{"formula": "amorphous SiO2 with 4.1 OH per nm²", "case": "tetrakis(tert-butoxo)hafnium adsorbed on a full inhibitor layer of trimethoxy(propyl)silane (bound by Si(nPr)(OMe)3 + H* → SiC5H13O2* + CH4O; 2.8 per nm²), 1.45 nm² cell", "xc": "HSE06-D3(BJ)//r2SCAN+rVV10", "remark": "not checked against measurements; one patch of a glass that a learned potential made; the slab has a lower form", "adsorption energy for molecular (undissociated) adsorption, negative if favourable [eV]": -0.88}
{"formula": "pristine W(110)", "case": "Mo(CO)6 adsorbed on a full inhibitor layer of ethanethiol (bound by EtSH → C2H5S* + ½ H2; 6.1 per nm²), less one molecule per cell,, A = 1.48 nm² per cell", "xc": "optB88-vdW//r2SCAN+rVV10", "remark": "not checked against measurements", "adsorption energy for molecular (undissociated) adsorption, negative if favourable [eV]": -0.41}
{"formula": "amorphous Si3N4, surface groups: 4.3 NH2/nm² + 4.3 NH/nm²", "case": "(cyclopentadienyl)tris(dimethylamido)hafnium adsorbed on a full inhibitor layer of butylamine (bound by BuNH2 → C4H11N*; 1.7 per nm²), A = 1.16 nm² per cell", "xc": "r2SCAN+rVV10", "remark": "not checked against measurements; one patch of a glass that a learned potential made; the slab has a lower form", "adsorption energy for molecular (undissociated) adsorption, negative if favourable [eV]": -1.06}
{"formula": "bare TiN(100)", "case": "isopropanol adsorbed, 1.16 nm² cell", "xc": "RPBE//r2SCAN+rVV10", "remark": "not checked against measurements; its electronic state is in doubt", "adsorption energy for molecular (undissociated) adsorption, negative if favourable [eV]": -0.07}
{"formula": "pristine Ru(0001)", "case": "(1-ethyl-1,4-cyclohexadiene)(ethylbenzene)ruthenium adsorbed on a full inhibitor layer of butylphosphonic acid (bound by BuPO3H2 → PC4H10O3* + ½ H2; 5.7 per nm²), less one molecule per cell,, A = 1.57 nm² per cell", "xc": "rev-vdW-DF2//r2SCAN+rVV10", "remark": "not checked against measurements; the reference layer relaxed to a lower form", "adsorption energy for molecular (undissociated) adsorption, negative if favourable [eV]": -0.66}
{"formula": "amorphous Al2O3 with 7.2 OH/nm²", "case": "bis(ethylcyclopentadienyl)ruthenium adsorbed on a full inhibitor layer of ethanol (bound by EtOH + OH* → C2H5O* + H2O; 5.4 per nm²), A = 1.11 nm² per cell", "xc": "HSE06-D3(BJ)//r2SCAN+rVV10", "remark": "not checked against measurements; one patch of a glass that a learned potential made; the slab has a lower form", "adsorption energy for molecular (undissociated) adsorption, negative if favourable [eV]": -0.74}
{"formula": "amorphous HfO2 with 6.7 OH/nm²", "case": "bis(ethylcyclopentadienyl)ruthenium adsorbed on a full inhibitor layer of acetic acid (bound by AcOH + OH* → C2H3O2* + H2O; 6.7 per nm²), A = 1.19 nm² per cell", "xc": "optB88-vdW//r2SCAN+rVV10", "remark": "not checked against measurements; one patch of a glass that a learned potential made", "adsorption energy for molecular (undissociated) adsorption, negative if favourable [eV]": -0.95}